{"formula": "free-standing Hf0.5Zr0.5O2 slab (parent phase: polar orthorhombic Pca21, orientation: (011), cation layers: 6)", "case": "polar axis: c, ordering: alternate Hf and Zr planes, adsorbates per 37 Å²: 1 OH⁻ on positive face, 1 H⁺ on negative face", "xc": "r2SCAN+rVV10", "remark": "not checked against measurements", "average net cation charge from Bader analysis in cation layer 1, counted from the face with positive bound charge [e]": 2.62, "average net cation charge from Bader analysis in cation layer 2, counted from the face with positive bound charge [e]": 2.65, "average net cation charge from Bader analysis in cation layer 3, counted from the face with positive bound charge [e]": 2.67, "average net cation charge from Bader analysis in cation layer 4, counted from the face with positive bound charge [e]": 2.66, "average net cation charge from Bader analysis in cation layer 5, counted from the face with positive bound charge [e]": 2.68, "average net cation charge from Bader analysis in cation layer 6, counted from the face with positive bound charge [e]": 2.61}
{"formula": "isolated slab of 7 cation layers cleaved from bulk rutile GeO2 (P42/mnm) along the (101) plane", "case": "clean slab", "xc": "r2SCAN+rVV10", "remark": "not checked against measurements", "average Bader charge per cation in cation layer 1 from each surface, both sides averaged [e]": 2.45, "average Bader charge per cation in cation layer 2 from each surface, both sides averaged [e]": 2.59, "average Bader charge per cation in cation layer 3 from each surface, both sides averaged [e]": 2.59, "average Bader charge per cation in cation layer 4 from each surface, both sides averaged [e]": 2.59}
{"formula": "M-phase (P21/c) ZrO2 (-111) film with 5 layers of metal ions and vacuum on both sides", "case": "NH substituted for O on both faces, 2 per face per 44 Å² cell", "xc": "r2SCAN+rVV10", "remark": "not checked against measurements", "average Bader charge per cation in cation layer 1 from each surface, both sides averaged [e]": 2.60, "average Bader charge per cation in cation layer 2 from each surface, both sides averaged [e]": 2.66, "average Bader charge per cation in cation layer 3 from each surface, both sides averaged [e]": 2.67}
{"formula": "a free-standing (101) film of 8 cation layers cut from polar orthorhombic (Pca21) HfO2", "case": "polar axis c, with 3 NH3 taken up on each face per 36 Å² cell", "xc": "r2SCAN+rVV10", "remark": "not checked against measurements; it may have no barrier to the lower form; only metastable", "average net cation charge from Bader analysis in cation layer 1, counted from the face with positive bound charge [e]": 2.61, "average net cation charge from Bader analysis in cation layer 2, counted from the face with positive bound charge [e]": 2.66, "average net cation charge from Bader analysis in cation layer 3, counted from the face with positive bound charge [e]": 2.66, "average net cation charge from Bader analysis in cation layer 4, counted from the face with positive bound charge [e]": 2.66, "average net cation charge from Bader analysis in cation layer 5, counted from the face with positive bound charge [e]": 2.66, "average net cation charge from Bader analysis in cation layer 6, counted from the face with positive bound charge [e]": 2.66}
{"formula": "brookite TiO2(100) (Pbca, free-standing slab, 8 cation layers)", "case": "indexed with a = 9.2 Å, b = 5.4 Å, c = 5.1 Å, no adsorbates", "xc": "r2SCAN+rVV10", "remark": "not checked against measurements", "average Bader charge per cation in cation layer 1 from each surface, both sides averaged [e]": 2.24, "average Bader charge per cation in cation layer 2 from each surface, both sides averaged [e]": 2.35, "average Bader charge per cation in cation layer 3 from each surface, both sides averaged [e]": 2.35, "average Bader charge per cation in cation layer 4 from each surface, both sides averaged [e]": 2.35}
{"formula": "unsupported (0001) nanosheet of 6 cation layers taken from the wurtzite polymorph of AlN (P6_3mc)", "case": "2 by 2 cell, the positive face taking up 4 F⁻ and the negative face the same number of H⁺ for every 33 Å²", "xc": "r2SCAN+rVV10", "remark": "not checked against measurements", "average net cation charge from Bader analysis in cation layer 1, counted from the face with positive bound charge [e]": 2.47, "average net cation charge from Bader analysis in cation layer 2, counted from the face with positive bound charge [e]": 2.41, "average net cation charge from Bader analysis in cation layer 3, counted from the face with positive bound charge [e]": 2.41, "average net cation charge from Bader analysis in cation layer 4, counted from the face with positive bound charge [e]": 2.41, "average net cation charge from Bader analysis in cation layer 5, counted from the face with positive bound charge [e]": 2.41, "average net cation charge from Bader analysis in cation layer 6, counted from the face with positive bound charge [e]": 2.41}
{"formula": "unsupported (01-12) slab of corundum-type α-Al2O3 (space group R-3c) containing 8 cation layers", "case": "planes indexed using lattice constants 4.8, 4.8, 13.0 Å, surface oxygen replaced by NH, 1 on each face of the 24 Å² cell", "xc": "r2SCAN+rVV10", "remark": "not checked against measurements", "average Bader charge per cation in cation layer 1 from each surface, both sides averaged [e]": 2.48, "average Bader charge per cation in cation layer 2 from each surface, both sides averaged [e]": 2.51, "average Bader charge per cation in cation layer 3 from each surface, both sides averaged [e]": 2.52, "average Bader charge per cation in cation layer 4 from each surface, both sides averaged [e]": 2.52}
{"formula": "unsupported (0001) nanosheet of 3 cation layers taken from the wurtzite polymorph of GaN (P6_3mc)", "case": "OH⁻/H⁺ adsorbed on the positive/negative polar surface, 3 of each per 2×2 supercell of area 35 Å²", "xc": "r2SCAN+rVV10", "remark": "not checked against measurements", "average net cation charge from Bader analysis in cation layer 1, counted from the face with positive bound charge [e]": 1.69, "average net cation charge from Bader analysis in cation layer 2, counted from the face with positive bound charge [e]": 1.62, "average net cation charge from Bader analysis in cation layer 3, counted from the face with positive bound charge [e]": 1.63}
{"formula": "free-standing (110) film of 11 cation layers cut from zinc blende (F-43m) ZnO", "case": "indexed with a = 4.5 Å, b = 4.5 Å, c = 4.5 Å, no adsorbates", "xc": "r2SCAN+rVV10", "remark": "not checked against measurements", "average Bader charge per cation in cation layer 1 from each surface, both sides averaged [e]": 1.22, "average Bader charge per cation in cation layer 2 from each surface, both sides averaged [e]": 1.25, "average Bader charge per cation in cation layer 3 from each surface, both sides averaged [e]": 1.25, "average Bader charge per cation in cation layer 4 from each surface, both sides averaged [e]": 1.26, "average Bader charge per cation in cation layer 5 from each surface, both sides averaged [e]": 1.26, "average Bader charge per cation in cation layer 6 from each surface, both sides averaged [e]": 1.26}
{"formula": "free-standing rock-salt (Fm-3m) MgO(210) slab with 5 cation layers", "case": "clean slab", "xc": "r2SCAN+rVV10", "remark": "not checked against measurements", "average Bader charge per cation in cation layer 1 from each surface, both sides averaged [e]": 1.66, "average Bader charge per cation in cation layer 2 from each surface, both sides averaged [e]": 1.66, "average Bader charge per cation in cation layer 3 from each surface, both sides averaged [e]": 1.67}